{"compound": "InRhZr", "space_group": "P-62m", "method": "linear response in r2SCAN", "electron-phonon coupling λ": 1.00}
{"compound": "CNNbZr", "space_group": "P4/nmm", "system": "spin-orbit: if heavy", "method": "linear response in r2SCAN", "electron-phonon coupling λ": 1.16}
{"compound": "B2Mg6N", "space_group": "P-6m2", "system": "spin-orbit: if heavy", "method": "linear response in r2SCAN", "electron-phonon coupling λ": 0.57}
{"compound": "In3S4", "space_group": "C2/m", "system": "spin-orbit: if heavy", "method": "linear response in r2SCAN", "electron-phonon coupling λ": 0.64}
{"compound": "Al4B7Be", "space_group": "P-6m2", "system": "spin-orbit: if heavy", "method": "linear response in r2SCAN", "electron-phonon coupling λ": 0.37}
{"compound": "As3Se2", "space_group": "R-3m", "method": "linear response in r2SCAN", "remark": "relaxed again to a c axis 11% longer than its try's", "electron-phonon coupling λ": 0.51}
{"compound": "Sc4GeS3", "space_group": "Pmmm", "system": "spin-orbit: if heavy", "method": "linear response in r2SCAN", "electron-phonon coupling λ": 0.38}
{"compound": "Re3W5", "space_group": "P-4m2", "method": "linear response in r2SCAN", "electron-phonon coupling λ": 1.17}